Simulation summary

Pd₃Te₂ (R32, No. 155) | DFT (LDA) | bulk modulus: 105 GPa
B35 CoSn(202̄1) slab | DFT (r2SCAN) | surface energy: 1.2 J/m2
AgAl₆B₆₀La₁₁ (P4/mmm, No. 123) | DFT-PBEsol | volume: 11 Å³/atom
NbTe2I2 (P-1) | r²SCAN+rVV10 | volume: 34 Å³/atom
Al₃Au₃Co₂ (P4/mmm, No. 123) | DFT (r2SCAN) | calculated band gap: 0.0 eV
orthorhombic AlO₃Tm | TASK (remark: 4f levels left out) | calculated excess of the least direct gap over the band gap in TASK: 0.10 eV
Hf₉N₂₄Ta₇ (Pm, No. 6) | DFT (r2SCAN) | net magnetic moment: 0.0 μB/atom
BHf₅N₄ (I4/m, No. 87), neutral V_N | DFT (r2SCAN) | change of the net moment by a vacancy: 0.00 μB
N₇Ti₆ (P3̄m1, No. 164) | DFT (r2SCAN) | formation energy: -1.7 eV/atom
Hf₂N₆RbW₃ (P6̄m2, No. 187) | DFT (r2SCAN) | density: 12.92 g/cm³ | energy above competing phases: 379 meV/atom | cohesive energy: 6.21 eV/atom | states at Fermi level: 0.35 per eV per atom
Ca2AuBi (P21/m) | DFT (r2SCAN) | net magnetic moment: 0.0 μB/atom
Be₁₅PtSe₁₆ (C2/m, No. 12) | r²SCANh | volume: 17 Å³/atom
Cu₃Zr₂ (I4/mmm, No. 139) | DFT (r2SCAN) | density: 7.71 g/cm³ | energy above competing phases: 62 meV/atom | cohesive energy: 4.73 eV/atom | states at Fermi level: 0.42 per eV per atom
CrNbN (P4/nmm) | DFT-PBEsol | shear modulus: 175 GPa | Young's modulus: 441 GPa
Cl₃La₃O₆Re (P6₃/m, No. 176) | r²SCAN+rVV10 | formation energy: -3.1 eV/atom
CdNaNi₆Sr₄ (P3̄m1, No. 164) | r²SCAN+rVV10 | density: 4.52 g/cm³ | cohesive energy: 3.32 eV/atom | states at Fermi level: 0.649 per eV per atom
double perovskite strontium yttrium niobate, Arᵢ | the study of a defect (r²SCAN, against HSE06's band edges) | defect's formation energy in mid-gap, under the growth that favours it: 5.24 eV | interstitial's formation energy in mid-gap, from its element: 5.24 eV
Mg₄O₃₂PbSn₃Te₂Zn₁₄ (C2, No. 5) | hybrid DFT (HSE06) | calculated band gap with spin-orbit coupling: 2.83 eV | energy above competing phases: 17 meV/atom
CoGa₂Sc₅ (Pbam, No. 55) | DFT (r2SCAN) | bulk modulus: 78 GPa
K7AgSi4O12 (Pm) | DFT (r2SCAN) | bulk modulus: 56 GPa
AgCu4ZnO8 (C2/m), (100) surface | DFT (r2SCAN) | work function: 6.4 eV
Co₅Ga₄Sb₂ (C2/m, No. 12) | DFT (r2SCAN) | density: 8.21 g/cm³ | cohesive energy: 3.73 eV/atom | states at Fermi level: 0.409 per eV per atom
Ba2P2Se6 (P21/c) | r²SCAN+U ΔSCF, scaled to measurement | estimated energy of Ce³⁺'s lowest 4f-5d absorption: 3.14 eV
Hf₂HgLuN₂(101̄0) slab (P6₃/mmc, No. 194) | DFT (r2SCAN) | work function: 3.6 eV